| Crystal | Space group | Case | Functional | Remark | Strain energy Es [meV atom⁻¹] |
|---|---|---|---|---|---|
| WMo3S2Te6 | Imm2 | +1.5% biaxial strain in the (010) plane | rev-vdW-DF2 | doubtful: two programs disagree under rev-vdW-DF2 | 5.357 |